First-principles data

At the ωB97M-V/SMD//B3LYP-D4 with no outer waters level, Ti(C3H2O4)(H2O)4⁺ (aq) (octahedral, doublet, ligand bound by 2 carboxyl O; ligand, in any protonation state: malonate) shows a lowest Wiberg bond index (WBI) among the Ti–carboxyl O bonds of 0.52, a largest Wiberg index of the Ti–O bonds to carboxyl donor atoms of 0.65, a smallest WBI between Ti and a coordinated water molecule of 0.32 and a max Wiberg BO for Ti–aqua bonds of 0.38.